orthorhombic YF₃(010) with a MAX-phase Ti₂AlN(0001) overlayer
functional: r2SCAN+rVV10
remark: this method failed a lab check: work of separation
work of separation: 0.97 J m⁻²

Cu₃Au(111) bonded to molybdenum disilicide-type WSi₂(001)
functional: r2SCAN+rVV10
work of separation: 3.12 J m⁻²
adhesion work (no more than twice the surface energy of the metal): 3.12 J m⁻²
contact angle (CA): 23 deg
interfacial distance: 1.80 Å

cubic GeTe(100) covered by rock-salt LaBi(100)
functional: r2SCAN+rVV10 with HSE06 band edges
remark: this method failed a lab check: a barrier's change between two metals on one substrate
Schottky barrier to the conduction band: 0.38 eV
Schottky barrier to the valence band: -0.09 eV

Ga on InAlAs2(110)
functional: r2SCAN with HSE06 band edges
remark: this method failed a lab check: a barrier's change between two contacts on one III–V crystal; this method failed a lab check: a barrier's change between two nitrides or other such compounds on Si or Ge
Schottky barrier to the conduction band: 0.70 eV
Schottky barrier to the valence band: 0.66 eV